DFT results

Within r2SCAN, a PtMn2Zn36HgTe40(0 1 0) slab [#6] (remark: on the HgZn2PtTe4 side of (010), next to Pt) is found to have a H2 dissociated-state energy with the fragments next to each other (r2SCAN meta-GGA) of -0.52 eV.